{"formula": "Ni3S4", "sg": "R-3m", "xc": "vdW-DF2", "ΔHf [eV atom⁻¹]": -0.34, "lab value": "Ni3S4 (Fd-3m): formation enthalpy = -301.2 kJ/mol (298 K)"}
{"formula": "AlB4N2P3", "sg": "No. 160", "xc": "vdW-DF", "computed E_gap [eV]": 0.00}
{"formula": "CrPSiO", "sg": "Pmc21", "xc": "vdW-DF2", "remark": "not the ground state; doubtful: it includes the strain energy of another functional's geometry", "ΔHf [eV atom⁻¹]": -0.76}
{"formula": "C12H16CdN2O8", "sg": "No. 12", "xc": "TM", "remark": "doubtful: it includes the strain energy of another functional's geometry", "ΔHf [eV atom⁻¹]": -0.52}
{"formula": "Mn2FePtPd2", "sg": "No. 99", "case": "in the unit cell of Mn2FePtNi2", "xc": "PBEsol", "magnetic moment [Bohr magnetons per atom]": 1.87}
{"formula": "Ni5Te8", "sg": "No. 12", "xc": "N12", "electronic density of states near the Fermi level (within about 0.4 eV) [states/eV per atom]": 0.588}
{"formula": "AuSi6F5", "sg": "No. 63", "xc": "r²SCAN+D3(BJ)", "volumetric mass density [g/cm³]": 2.865, "mean nearest-neighbour (NN) spacing [angstrom]": 1.725, "unit-cell edge length a [angstrom]": 11.99, "unit-cell parameter b [angstrom]": 15.40, "c [angstrom]": 5.780, "mean first-shell distance at the Si site [angstrom]": 2.030}
{"formula": "HfCoNiSi3", "sg": "No. 160", "case": "(0001) biaxial strain, ε = +1%", "xc": "r2SCAN", "cell volume per atom [A^3/atom]": 14.5}
{"formula": "PbGe2Si5", "sg": "Pmm2", "case": "at 6 GPa", "xc": "r²SCAN+rVV10", "remark": "doubtful", "optical constant k at λ = 589 nm": 0.419}
{"formula": "RhPt3", "sg": "No. 59", "xc": "r2SCAN", "remark": "doubtful", "ΔHf [eV atom⁻¹]": 0.02}
{"formula": "ZnBi2", "sg": "No. 164", "case": "applied [1-100]–[0001] shear of +3.6%", "xc": "optB88-vdW", "remark": "doubtful: the cells may differ in a second way, such as a distortion that only some of them made, so their differences needn't come from the stated change", "electronic density of states near the Fermi level (within about 0.2 eV) [states/eV per atom]": 0.442}
{"formula": "Sc3HfAg4", "sg": "No. 139", "case": "I4/mmm-type order, 50% pairs of dissimilar atoms", "xc": "r²SCAN+SOC", "remark": "doubtful: it includes the strain energy of another functional's geometry", "total energy with respect to the P4/mmm-ordered phase [meV/atom]": 4.478}
{"formula": "Bi2AsSeCl", "sg": "No. 119", "case": "under 1 GPa", "xc": "r2SCAN", "computed E_gap [eV]": 0.00}
{"formula": "TiRuRhB", "sg": "No. 216", "xc": "WC", "electronic density of states near the Fermi level (within about 0.2 eV) [states/eV per atom]": 0.127}
{"formula": "Al3B3Sb4As2", "sg": "No. 156", "case": "(0001)-plane biaxial strain: -2.4%, cell clamped out of plane", "xc": "r²SCAN+SOC", "electronic density of states near the Fermi level (within about 0.4 eV) [states/eV per atom]": 0.128, "strain energy Es [meV/atom]": 14.52, "average in-plane stress (tensile positive) [GPa]": -4.415}
{"formula": "Ti2ZnN", "sg": "No. 194", "case": "applied [0001]–[11-20] shear of +1.12%", "xc": "r²SCAN+rVV10", "electronic density of states near the Fermi level (within about 0.2 eV) [states/eV per atom]": 0.492}